{"formula": "rutile TiO2 with 1 Mg for Ti and 2 F for O in 16 formula units", "case": "lowest arrangement found, stress-free, space group Cm, the ideal rutile cell's axes a ≤ b, single domain at 0 K and fixed strain", "xc": "DFT (PBEsol)", "remark": "the same calculation in r2SCAN+rVV10 missed its lab check; functionals disagree on whether it's polar; the soft mode is very sensitive to the pseudopotentials; the cell is polar, so this may be a frozen ferroelectric's response; undoped rutile TiO2 comes out much too soft", "large-signal permittivity along b over ±1 MV/cm": 188, "electric-field-induced polarisation at 1 MV/cm along the stiffer of +b and −b [μC cm⁻²]": 16.29, "energy-storage density W at E = 1 MV/cm (E ∥ b, stiffer polarity) [J/cm³]": 5.91, "P_ind along b at 1 MV/cm (softer field polarity) [μC cm⁻²]": 16.75, "charged energy density for a b-axis field of 1 MV/cm with the dielectrically softer polarity [J/cm³]": 5.92}